With DFT-r2SCAN, we obtain for an O atom (bonded to 4 In at 2.12 to 2.36 Å) in In₂O₃ (amorphous) (non-defective cell, melt-quench realization 6) (remark: such values missed their lab check; a learned potential made the glass) a quadrupole coupling C_Q of ¹⁷O of 1.70 MHz and a field-gradient asymmetry η of 0.57. With DFT-PBEsol, we obtain for randomly placed Pd atoms on Rh sites in Rh in Fm-3m (25.0 per 100 lattice sites) a root-mean-square displacement of the atoms from their lattice sites of 0.03 Å and a largest principal strain against the perfect crystal at equal volume (in any cell, uncertain by up to 2 points) of 0.1 %. Calculations on a vacancy on the O sublattice paired with Si incorporated on the Hf sublattice (V_O–Si_Hf) in ordered Hf₀.₅Zr₀.₅O₂ in Pc, #7 (on the O sublattice with 2 Hf and 1 Zr neighbours, average bond length 2.11 Å, total magnetization 0 μB for q = +2 and 1 μB for q = +1) with HISS (remark: one charge is never the lowest (negative U); this method missed its lab check) yield a transition level above valence band (+2/+1) of 4.84 eV and a transition level below conduction band (+2/+1) of 1.65 eV. With DFT-r2SCAN, we obtain for an O atom (neighbours Ga at 1.86 Å (which has 4 O), Ga at 1.90 Å (5 O), Zn at 1.96 Å (4 O); 3.1 Å from the defect) at an O vacancy holding two H (charge 0; as two H on metals; the missing O was bonded to 4 Zn; nearest metals Zn at 1.6 Å, Zn at 1.8 Å, Zn at 2.3 Å, Zn at 2.6 Å and Zn at 3.4 Å) in amorphous gallium-zinc oxide (1:2 Ga:Zn) (remark: such values missed their lab check; a learned potential made the glass) a quadrupole coupling C_Q of ¹⁷O of 2.88 MHz and a field-gradient asymmetry η of 0.45. With DFT-r2SCAN, we obtain for an O atom (bonded to 2 In and 1 Ga; to 1 In and 2 Ga without the defect; 3.24 Å from the defect) at an O vacancy with two H 3.9 and 4.1 Å away (charge 0; as two H on metals; the missing O was bonded to 3 Ga; the metals nearest to the vacant site are Ga at 2.1 Å, Ga at 2.1 Å, Ga at 2.8 Å, Ga at 2.9 Å and Ga at 2.9 Å) in amorphous In-Ga oxide (In:Ga = 1:5) (remark: such values missed their lab check; a learned potential made the glass; includes a lasting rearrangement of the glass) a quadrupole coupling C_Q of ¹⁷O of 4.88 MHz and a field-gradient asymmetry η of 0.64. Calculations on the reaction CH2CCHNH* → CH2CCHN* + H* on Al/Cu-terminated θ-CuAl2(101) with optB88-vdW//rev-vdW-DF2 (remark: not checked against measurements; the surface itself rearranges) yield a reaction energy (each species adsorbed separately) of 0.29 eV. With ωB97M-V/C-PCM//B3LYP-D4, we obtain for Si-O bond cleavage in Si(OH)₃-OH by HF in aqueous solution (associative attack at 1 molar etchant, with 4 more water molecules included explicitly) (remark: this method missed its lab check; the change with temperature is unreliable) a log10 of the Eyring rate per bond in s⁻¹ (80 °C, 1 mol/L of etchant) of 1.1. Calculations on an ordered monolayer of the amine C4H11N (R-NH2 → RNH2*, R = butyl) on clean (111) facet of Cu₂O with rev-vdW-DF2 (remark: not checked against measurements; a non-stoichiometric surface may be more stable; a small difference, which magnifies errors; at one density or more, not every molecule is bonded to the surface; at one density or more, includes a rearrangement of the surface) yield a reaction energy per added molecule (on going from 3.23 to 4.84 per nm², negative if favourable) of -0.7 eV.